Simulation summary

1. α-cristobalite SiO2(101) with 4.9 single silanols per nm², band of the C-H stretch of CH3 bonded to N (the lower in wavenumber of 2 such; 4 modes per cell) at the reacting site after the step O-SiMe3* + Sn(NMe2)4 → O-Sn(NMe2)3* + SiMe3(NMe2) (earlier: SiMe3(NMe2) binds at O-H and loses NMe2 as HNMe2), 1.6 nm² cell: r2SCAN+rVV10 (remark: the product may have lower forms) mean internuclear distance r of the bonds taking part in the stretch 1.101 angstrom, Cartesian IFC between the bonded atoms in the bond direction 27.4 eV/Å²